Computed values

Q: What does r2SCAN give for B_Si at a 90° Si-core Shockley partial on the (0001) basal plane of silicon carbide (SiC) [P6₃mc] (4H polytype, Burgers vector 1/3⟨1-100⟩, line along ⟨11-20⟩, glide plane (0001), core structure: glide set, with the single-period reconstruction, one defect per 12.3 Å of line)?
A: The nearest-neighbour distance of B in the bulk, charge state -1 is 1.76 Å and the Lowdin charge of B, bulk defect in charge state -1 is 0.10 e.

Q: What does r2SCAN give for As-core undissociated 60° dislocation with B on the Al site, in aluminum arsenide (AlAs) [F4̄3m] (Burgers vector 1/2⟨110⟩, line along ⟨110⟩, glide plane (111), core structure: glide set, with a 5/7 ring and a single period, one defect per 16.1 Å of line)?
A: The nearest-neighbor distance of B at the dislocation core, charge state 0 is 2.10 Å, the Löwdin Q(B), core site, charge state 0 is -0.38 e, the separation between the most favourable binding site and the centre of the dislocation core in charge state 0 is 2.9 Å and the excess Voronoi cell volume in the defect-free core at its preferred segregation site (charge state 0) is -6.2 %.